{"formula": "thermal ALD of ZrAl3 on Al-terminated D023-ZrAl3(110) from Zr(CH3O)(MeCp)2(CH3), then Al(CH3CH(CH2)CH3)3", "case": "doses: 10 Pa for 2 s then 100 Pa for 10 s, with 5 s purges", "xc": "a mean-field microkinetic model on r2SCAN+rVV10//rev-vdW-DF2 (worse than guessing on published processes)", "remark": "this model missed its lab check; the model has no sink for the precursor's carbon, so any that stays limits growth; the cycles deposit an excess of the co-reactant's metal, with solid Al2O3 favoured; the co-reactant alone keeps depositing its own metal; not yet steady", "net Al growth per cycle (300 °C) [atoms/nm²]": 35, "net Zr growth per cycle (300 °C) [atoms/nm²]": 0.00}